InGaZnO$_{4}$ quenched into the amorphous state at 270 K ps⁻¹, Zn atom (bonded to 4 O at 1.90 to 2.01 Å) (the higher in coupling of 2 such), defect-free, melt-quenched sample 5; HSE06 on r2SCAN geometries (remark: such values missed their lab check; a learned potential made the glass); C_Q(⁶⁷Zn): 19.6 MHz